Computed values

| Crystal | Space group | Functional | Result |
|---|---|---|---|
| PtRh₈La₃ | R-3m, rhombohedral | r²SCAN | bulk resistivity times mean free path along the axis where the product is largest 17.9 ×10⁻¹⁶ Ω m² |
| Ru₂MnV | P4/mmm, tetragonal | r²SCAN | bulk resistivity times mean free path along the axis where the product is largest 13.3 ×10⁻¹⁶ Ω m²; current spin polarization 7 % |